DFT results

substitutional I at a top-layer Si site of the Si-terminated Mo3Si(110) surface by RPBE on rescaled rev-vdW-DF2 geometries (remark: the same calculation in rev-vdW-DF2 missed its lab check on pure metals) → substitution energy (I taken from gaseous HI minus ½ H2, Si returned to solid Si) 0.39 eV, segregation energy (from the like site 3.2 Å deep, negative if this site is favored) -4.97 eV